Computed values

With MS2, we obtain for a sheet of W2S3Se (+4% biaxial strain in its plane) (remark: doubtful) an ionisation energy of 5.7 eV.